{"formula": "AuI7", "sg": "P-1", "xc": "r2SCAN+rVV10 shifted to the HSE06 gap", "RI at 589 nm (vibration direction 41° from b)": 1.53, "refractive index n at 51° from [100] (λ = 589 nm)": 3.29, "refractive index n at 42° from [100] (λ = 589 nm)": 3.74}